DFT (r2SCAN) gives Mn2RuIr in P4/mmm a L* of 84, an a* (CIELAB colour) of -2, a b* value of -3 and a C* value in CIELAB color space of 3.

DFT (r2SCAN) gives CaMgAu in I4/mmm a plasma frequency of 4.76 eV, a Fermi-surface rms average of vF of 6.53 ×10⁵ m/s, a λ × ρ0 of 15.6 ×10⁻¹⁶ Ω m², a minimum plasma energy ħω_p of 2.89 eV, an ωp,max of 5.46 eV and a ρ0λ along the best axis of 12.1 ×10⁻¹⁶ Ω m².

r²SCAN+rVV10 predicts that Ag3Br3F in Cmcm has a bare conduction-electron plasma energy Ep of 2.56 eV, an unscreened plasma energy (minimum over polarisation directions) of 0.41 eV, a lowest plasmon energy ħω_pl of 2.02 eV, an optical transparency window width ΔE above the plasmon of 2.02 eV, a solar absorptance of an opaque sample of 68 % and a T_lum (film thickness 10 nm) of 93 %.

DFT (r2SCAN) predicts that La2Ni3AuAs4 in P-4m2 has a volume per atom of 18.1 Å^3/atom.

DFT (r2SCAN) gives SrAgAu2Ge in Imm2 a reflectance at a wavelength of 450 nm of 60 %, a reflectance at a wavelength of 550 nm of 55 %, a reflectance at a wavelength of 633 nm of 54 % and a reflectance at a wavelength of 650 nm of 54 %.

DFT (r2SCAN) gives PtSiSb in P21/c a number of electrons in occupied 5d states per Pt atom of 8.9, a VBM-referenced center of mass of the occupied Pt 5d partial DOS of -4.69 eV, a number of electrons in occupied 3p states per Si atom of 2.7, a VBM-referenced center of mass of the occupied Si 3p partial DOS of -3.98 eV, a number of electrons in occupied 5s states per Sb atom of 1.7 and a VBM-referenced center of mass of the occupied Sb 5s partial DOS of -9.66 eV.

DFT (r2SCAN) predicts that scandium monoselenide in P63/mmc (remark: metallic, and in good metals electrons carry most of the heat) has an electronic thermal conductivity LσT at 300 K (Wiedemann–Franz) of 21 W/(m K), a K/μ of 1.65, a longitudinal wave velocity of 5.62 km s⁻¹, a transverse acoustic velocity of 3.25 km s⁻¹, an average acoustic velocity of 3.61 km s⁻¹, a θ_Debye of 391 K and a minimum lattice thermal conductivity of 0.90 W/(m K).

DFT (r2SCAN) predicts that Pb2HoAl3O8 in Pn-3m has an electron effective mass m* of 0.75 m_e.

r²SCAN+rVV10 gives Ba2IrSbN in P4/mmm a volume per atom of 27.3 Å^3/atom.

DFT (r2SCAN) gives CaSnO3 in R-3 a K/μ of 2.24, a longitudinal wave velocity of 6.54 km s⁻¹, a transverse acoustic velocity of 3.46 km s⁻¹, an average acoustic velocity of 3.87 km s⁻¹, a θ_Debye of 485 K and a minimum lattice thermal conductivity of 1.3 W/(m K). In the lab, CaSnO3 (orthorhombic, Pnma) shows a longitudinal speed of sound of 6.97 km/s (polycrystal). In the lab, CaSnO3 (perovskite structure, Pnma) shows a transverse speed of sound of 3.87 km/s (polycrystal).

r²SCAN+rVV10 predicts that C7H8N2O8 in P-1 has a volume per atom of 8.9 Å^3/atom.

r²SCAN+rVV10 gives SrAgBi in Pnma a nearest-neighbour Ag–Bi distance of 2.88 Å and a nearest-neighbour Sr–Ag distance of 3.39 Å.

DFT (r2SCAN) gives CaAg2SnS4 in I222 an electron effective mass m* of 0.36 m_e.

r²SCAN+rVV10 predicts that TlAg2AsSe4 in I222 has an electric field gradient Vzz at Tl of -1.59 ×10²¹ V/m², an electric field gradient asymmetry η at the thallium nucleus of 0.93, an electric field gradient Vzz at Ag of -11.1 ×10²¹ V/m², an electric field gradient asymmetry η at the silver nucleus of 0.47, an electric field gradient Vzz at As of -0.99 ×10²¹ V/m² and an electric field gradient asymmetry η at the arsenic nucleus of 0.50.

DFT (r2SCAN) gives MgZrAu in P-62m a Zr NQCC (absolute value) of 23.9 MHz and a highest Zr NQR frequency of 6.52 MHz.

r²SCAN+U shifted to the HSE06 gap predicts that Ba2CuMgCr2F14 in C2/c has a static refractive index n(0) of 1.53, an ε_inf of 2.33, a 589 nm refractive index of 1.54, a Δn(λ → ∞) of 0.011, a birefringence (λ = 589 nm) of 0.012 and a V-number of 77.